Computed values

* ordered Mg0.5Zn0.5O [Pmc21], under uniaxial strain of +1.6% in the [100] direction: PBEsol harmonic mean of the directional hole effective masses 1.029 mₑ, strain energy per atom 1.133 meV/atom, σ_uniaxial (tensile > 0) 1.898 GPa
* Ba3ZrTi2O9 (barium zirconium titanium oxide) [Pmm2], under 3 GPa pressure: PBEsol (remark: doubtful) harmonic mean of the directional hole effective masses 1.252 mₑ
* TiGeSiO6 [P2], [001] axis strained by -3.6%, remaining dimensions unchanged: PBEsol harmonic mean of the directional hole effective masses 2.345 mₑ, strain energy per atom 9.684 meV/atom, σ_uniaxial (tensile > 0) -4.773 GPa
* Cd3HgZn2S6 [Cm], -1.2% uniaxial strain along [100]: PBE harmonic mean of the directional hole effective masses 0.317 mₑ, strain energy per atom 0.702 meV/atom, σ_uniaxial (tensile > 0) -0.701 GPa